First-principles data

[HSE06] monoclinic ordered Cd0.25Hg0.25Zn0.5Te0.5Se0.5 (space group Cm, No. 8): mass density = 6.125 g/cm3, mean NN distance = 2.579 angstrom, unit-cell edge length a = 16.12 angstrom, lattice parameter b = 4.328 angstrom, c = 7.517 angstrom, lattice angle β of the conventional cell = 117.7 °
[r2SCAN] Pb6HgSe7 (space group I4/mmm): mass density = 8.217 g/cm3, mean NN distance = 2.937 angstrom, unit-cell edge length a = 4.354 angstrom, c = 42.56 angstrom, avg. NN distance at the Hg site (6 neighbors) = 2.982 angstrom
[r2SCAN] monoclinic Y6AlCr2N3 (space group C2/m, No. 12) (remark: not the ground state): mass density = 4.852 g/cm3, mean NN distance = 2.611 angstrom, unit-cell edge length a = 6.007 angstrom, lattice parameter b = 10.39 angstrom, c = 7.999 angstrom, lattice angle β of the conventional cell = 104.4 °
[r2SCAN] monoclinic BePbSn2Te4 (space group P2/m, No. 10): mass density = 6.666 g/cm3, mean NN distance = 2.918 angstrom, unit-cell edge length a = 7.460 angstrom, lattice parameter b = 4.437 angstrom, c = 7.656 angstrom, lattice angle β of the conventional cell = 108.6 °
[r2SCAN] trigonal LiTlS (space group P3m1, No. 156): mass density = 5.466 g/cm3, mean NN distance = 2.570 angstrom, unit-cell edge length a = 3.974 angstrom, c = 5.407 angstrom, avg. NN distance at the Li site (3 neighbors) = 2.390 angstrom
[r2SCAN] monoclinic BaCa2I2Br4 (space group C2, No. 5): mass density = 3.683 g/cm3, mean NN distance = 2.981 angstrom, unit-cell edge length a = 7.649 angstrom, lattice parameter b = 12.94 angstrom, c = 7.221 angstrom, lattice angle β of the conventional cell = 93.56 °
[r2SCAN] monoclinic BaSbO3 (space group C2/m, No. 12): mass density = 6.683 g/cm3, mean NN distance = 2.194 angstrom, unit-cell edge length a = 10.38 angstrom, lattice parameter b = 5.992 angstrom, c = 6.014 angstrom, lattice angle β of the conventional cell = 125.3 °
[HSE06+D3] trigonal Cd2Al2Se5 (space group P-3m1, No. 164): mass density = 5.056 g/cm3, mean NN distance = 2.490 angstrom, unit-cell edge length a = 3.945 angstrom, c = 16.42 angstrom, avg. NN distance at the Cd site (6 neighbors) = 2.777 angstrom
[r2SCAN] cubic Mn3ZnC (space group Pm-3m, No. 221), under biaxial strain of +1.2% in the (110) plane: mass density = 6.332 g/cm3, mean NN distance = 2.152 angstrom, minimum distance from C to its nearest neighbors = 1.989 angstrom, distance from carbon to the furthest atom in its first coordination sphere = 2.007 angstrom, out-of-plane strain normal to (110) = -0.637 %
[HSE06] rhombohedral Ag2GeCdCl6 (space group R3, No. 146): mass density = 4.115 g/cm3, mean NN distance = 2.623 angstrom, unit-cell edge length a = 6.849 angstrom, c = 18.28 angstrom, avg. NN distance at the Ge site (6 neighbors) = 2.689 angstrom
[r2SCAN] Ni3Sn (space group I4/mmm): mass density = 9.741 g/cm3, mean NN distance = 2.583 angstrom, unit-cell edge length a = 3.774 angstrom, c = 7.054 angstrom, minimum pair distance r_min around Sn sites = 2.583 angstrom
[r2SCAN] LiYPtSi (space group F-43m): mass density = 7.958 g/cm3, mean NN distance = 2.786 angstrom, unit-cell edge length a = 6.433 angstrom, avg. NN distance at the Si site (8 neighbors) = 2.786 angstrom